Computed values

- Zr impurity at the Σ9 (221)[1-10] symmetric tilt grain boundary in body-centered cubic Mo, solute coverage of one atom per 0.89 nm²: RPBE (remark: only its sign in r2SCAN was checked against measurements) Rice-Wang change in the work of separation per solute atom (negative if embrittling) (solute left where the cleavage finds it) 0.36 eV